First-principles data

interstitial N at the metastable form of the coincidence interface of C54 TiSi2(001) with N-terminated wurtzite AlN(000-1), 1 solute per 0.79 nm², 4:9 surface-cell coincidence, twist 0.1°, AlN strain 2.5% and 1.9%, axes set so that a < b < c / r2SCAN meta-GGA (remark: not checked against measurements; an idealized interface, with no sites tried inside the AlN; the clean interface may be only metastable; the conductor would break within itself first) / free-surface segregation energy from an interstitial site in bulk TiSi2 (negative if bound) (solute on the TiSi2 fracture surface) -2.32 eV